According to DFT-PBEsol, Pb2SnS3 (Immm, orthorhombic) has a volume of 25 Å³/atom.
According to DFT-PBEsol, the neutral oxygen interstitial in Ti6PtIn (Pm-3, cubic) (32-atom host supercell) has a density of states within about 0.4 eV of the Fermi level of 1.105 states/eV per atom.
At the DFT-HSE06 level, selenium replacing sulfur (site 7 of 12) in germanium disulfide (Pc, monoclinic) (on 1 of 24 sublattice sites) shows a calculated widest gap near the Fermi level of 3.459 eV and a calculated gap between filled and empty levels of 3.459 eV. In the lab, undoped GeS2 (phase not stated) shows a band gap of 3.4 eV.
At the DFT-r2SCAN level, a neutral vacant platinum site in Pt2CuZn (I4/mmm, tetragonal) (32-atom host supercell) shows a density of states within about 0.4 eV of the Fermi level of 0.394 states/eV per atom.